DFT results

We ran r2SCAN+rVV10 on a surface Ge atom (bonded to 3 Ge, and to Ta of the adsorbate; 0.4 Å below the adsorbate-free surface's top heavy atom) beside intact adsorbed TaCl5 on pristine p(2×2)-reconstructed Ge(100) with buckled dimers (θ = 0.78 nm⁻²) and found that its shortest Ge–Ge bond is 2.45 Å, its longest Ge-Ge bond distance is 2.48 Å and its r(Ge_surf–Ta_ads) is 2.73 Å.